MnTaO4 in P2_1/c; r2SCAN+U (remark: the magnetic order is undecided); magnetic moment per atom 0.7 μ_B/atom
VReTcP in I-4; r²SCAN; magnetic moment per atom 0.0 μ_B/atom
K2Mn2FeS4 in C222; PBE; magnetic moment per atom 0.0 μ_B/atom
K2Te2O7 in Imma; r²SCAN; magnetic moment per atom 0.0 μ_B/atom
Ba2CuPdO4 in P21/m; r²SCAN; magnetic moment per atom 0.0 μ_B/atom
Ca2Pt9B4 in P-3m1; r²SCAN; magnetic moment per atom 0.0 μ_B/atom
Ti2Ta in P-3m1; PBE; magnetic moment per atom 0.0 μ_B/atom
RaAc2O4 in Fd-3m; HSE06; magnetic moment per atom 0.0 μ_B/atom
Zr2Os3Ir in P63/mmc; PBE; magnetic moment per atom 0.0 μ_B/atom
K2NaLaAs2 in Ibam; r²SCAN; magnetic moment per atom 0.0 μ_B/atom
Cs3NaS in P63/mmc; PBE; magnetic moment per atom 0.0 μ_B/atom
BaIrGe in P2_13; PBE; magnetic moment per atom 0.0 μ_B/atom
Rb3MnBr5 in Cmcm; r2SCAN+rVV10; magnetic moment per atom 0.0 μ_B/atom
Sr2ThTe4 in I-42d; r2SCAN+rVV10; magnetic moment per atom 0.0 μ_B/atom
beta-FeB in Pnma; PBE; magnetic moment per atom 0.6 μ_B/atom; vs experiment: saturation moment per atom 0.56 μB (FeB type, bulk magnetic measurements)
BeSO4 in Cc; PBE; magnetic moment per atom 0.0 μ_B/atom